trigonal SrCoAsO₆ (P312, trigonal) / r2SCAN+U and HSE06 / highest infrared-active longitudinal optical mode frequency 723 cm-1
2H beta-gallium monoselenide / r2SCAN and r2SCAN+rVV10 / highest infrared-active longitudinal optical mode frequency 252 cm-1